L12 Al₃Sc, Sc-site Cd (Cd_Sc) by PBEsol (remark: not checked against measurements) => triply degenerate eigenvalue of the elastic dipole tensor (> 0 for dilatation of the crystal) 3.6 eV
rock-salt TiN, N-site F (F_N) by PBEsol (remark: not checked against measurements) => triply degenerate eigenvalue of the elastic dipole tensor (> 0 for dilatation of the crystal) 8.1 eV